Calculated properties

[DFT (r2SCAN)] CaRh3GaGe [P-6m2]: D(E) averaged from about 0.4 eV below to about 0.4 eV above EF = 0.453 states/eV per atom
[DFT-PBEsol] tetragonal Hf8Sn [No. 139] (remark: without LO-TO splitting): ω_max(Γ) = 146 cm^-1
[optB88-vdW] hexagonal Hf2Zr3Sb3 [No. 193]: D(E) averaged from about 0.4 eV below to about 0.4 eV above EF = 0.847 states/eV per atom
[PET-MAD-S 1.6 (machine-learned potential)] tetragonal Sc5Ag4Al [No. 123], V_Ag^0 (14-fold site), vs. pure elements, 40 atoms/cell: formation enthalpy = 1.47 eV
[DFT (r2SCAN)] monoclinic InAl7As7Sb [No. 8], Al_As^0 (site 1 of 7), 48 atoms per supercell (remark: doubtful: the moment doesn't fit the electron count, so bands are partly filled on this k-mesh): total spin moment per cell = 1 μB, largest atomic spin magnetic moment = 0.152 μB
[DFT (r2SCAN)] Ta3Au2 [I4/mmm]: lattice parameter a = 3.380 angstrom, length of lattice vector c = 15.37 angstrom, mass per unit volume = 17.73 g cm⁻³, average nearest-neighbor distance ⟨dNN⟩ = 2.828 angstrom, minimum atomic pair distance r_min = 2.821 angstrom
[DFT (r2SCAN)] Nb6FeSn [Pm-3], Ti substituting for Nb, 1 in 24 (remark: doubtful: the cells may be in different spin or electronic states, so their differences needn't come from the stated change): average of the 14 shortest interatomic distances from the doping site = 3.021 angstrom
[r²SCAN+SOC] tetragonal SrPd4Bi2 [No. 140], Au_Pd, 12.5% Au doping: D(E) averaged from about 0.4 eV below to about 0.4 eV above EF = 0.485 states/eV per atom
[DFT-PBEsol] orthorhombic Nb6Ta5Ti [No. 71]: heat of formation = 0.01 eV atom⁻¹
[hybrid DFT (HSE06)] Mg11YCu [C2/m], neutral Y-on-Cu antisite, 52-atom cell, from the pure elements (remark: doubtful: it includes the strain energy of another functional's geometry): formation enthalpy = 1.03 eV
[hybrid DFT (HSE06)] hexagonal Ba4OBr6 [No. 186], Y_Ba (10-fold site), sublattice concentration 1/16 (remark: doubtful: two programs disagree under PBEsol): largest atomic spin magnetic moment = 0.133 μB
[WC] Bi4SiGeO10 [Cm] (remark: doubtful: it includes the strain energy of another functional's geometry): enthalpy of mixing ΔH_mix from the Cmc21 end members Bi2SiO5 and Bi2GeO5 = 4.121 meV atom⁻¹
[DFT (r2SCAN)] tetragonal ZrTiN2 [No. 141], (001) surface plane, 8.8 Å thin film: D(E) averaged from about 0.2 eV below to about 0.2 eV above EF = 0.498 states/eV per atom
[hybrid DFT (HSE06)] HgZn2SSe2 [P3m1], Al substituting for Hg, 1 in 4 (remark: doubtful: it includes the strain energy of another functional's geometry): energy of substitution = -0.61 eV
[CAM-B3LYP+SOC] orthorhombic MgCdS2 [No. 59], Se_S (next to 4 Cd and 2 Mg), sublattice concentration 1/16: calculated largest energy gap near the Fermi level = 4.659 eV, calculated energy gap between occupied and unoccupied states = 4.659 eV
[DFT-PBEsol] cubic boron phosphide, Cr_B, sublattice concentration 1/27 (remark: doubtful): energy of substitution = 3.82 eV
[hybrid DFT (HSE06)] trigonal MgCd4Hg3S8 [No. 156], Sb_Hg (site 3 of 3), sublattice concentration 1/9: calculated energy gap between occupied and unoccupied states = 0.000 eV
[AM05] monoclinic germanium ditelluride (GeTe2) [No. 15], (001) surface plane, 20.1 Å thin film: E_vac − E_CBM = 4.86 eV
[DFT (r2SCAN)] tetragonal potassium perrhenate (KReO4) [No. 88], V_K^0, 24 atoms per supercell: avg. 1NN radial relaxation around the defect (+ outward, − inward) = 0.065 angstrom, maximum change in position of a host atom = 0.235 angstrom
[DFT (LDA)] monoclinic monocalcium aluminate (CaAl2O4) [No. 11], Ga_Ca, sublattice concentration 1/4: calculated largest energy gap near the Fermi level = 2.522 eV, calculated energy gap between occupied and unoccupied states = 0.069 eV
[DFT (r2SCAN)] tetragonal ScTiO [No. 129], (110) surface plane, 4.4 Å thin film: average nearest-neighbor distance ⟨dNN⟩ = 2.093 angstrom, distance between the top and bottom atomic planes of the slab = 2.432 angstrom, minimum atomic pair distance r_min = 2.063 angstrom
[PET-OMat-S (machine-learned potential)] tetragonal MgTiCuIn [No. 99], (110) surface plane, 4.3 Å thin film: surface energy = 1.02 J m-2
[hybrid DFT (HSE06)] Ir2ZnAl [Fm-3m], (110) surface, 10.6 Å film (remark: doubtful): D(E) averaged from about 0.2 eV below to about 0.2 eV above EF = 0.296 states/eV per atom
[TM] rhombohedral CaYS2 [No. 166]: D(E) averaged from about 0.4 eV below to about 0.4 eV above EF = 0.338 states/eV per atom